First-principles data

HSE06 gives a Ba-for-Hf substitution adjacent to the H interstitial (Ba_Hf–H_i) in monoclinic HfO2 [#14] (μ_tot(q = +1) = 0 μB, μ_tot(q = 0) = 1 μB) (remark: one charge is never the lowest (negative U); such energies were too low in their lab check) a vertical transition energy for radiative electron capture, initial charge state +1 of 0.23 eV.
DD-r2SCAN gives a Ru-for-Si substitution (Ru_Si) in 3C-SiC [#216] (μ_tot(q = +1) = 1 μB, μ_tot(q = 0) = 0 μB) (remark: such values missed their lab check) a vertical transition energy for radiative electron capture, initial charge state +1 of 1.40 eV, an optical ionization energy (vertical) for electron detrapping from charge 0 of 1.86 eV, a photon energy of vertical emission on hole capture at charge 0, if radiative of 0.74 eV and a vertical absorption energy for exciting a valence band electron to the defect at charge +1 of 1.20 eV.
HSE06 predicts that a Zn-for-In substitution adjacent to an In-site vacancy (Zn_In–V_In) in c-In2O3 (first In site 6-coordinate by O, mean 2.18 Å, second In site 6-coordinate by O, mean 2.19 Å, spin-only moments 3 μB (charge +1) and 2 μB (charge 0)) (remark: the same atoms are lower as another defect; the spin is unsure; such energies were too low in their lab check) has a vertical transition energy for radiative electron capture, initial charge state +1 of 0.76 eV and an optical ionization energy (vertical) for electron detrapping from charge 0 of 2.60 eV.
HSE06 predicts that Pd on Al's site in wurtzite AlN [P63mc] (net spin 1 μB at charge +2 and 2 μB at charge +1) (remark: such energies were too low in their lab check) has a vertical transition energy for radiative electron capture, initial charge state +2 of 4.79 eV and a vertical absorption energy for exciting a valence band electron to the defect at charge +2 of 0.81 eV.